DFT results

Task: estimate the PBEsol + Boltzmann transport with a constant mean free path result for Nb7B4C4 (space group Immm, No. 71) (r2SCAN-relaxed structure, a < b < c) (remark: the same calculation in r2SCAN missed its lab check; so anisotropic that a polycrystal's value can lie far from the mean).
Answer: apparent carrier concentration from the magnitude of the mean Hall coefficient at 295 K 1.08 ×10²² cm⁻³ and Hall mobility at 295 K divided by the mean free path in nm 2.88 cm2/V·s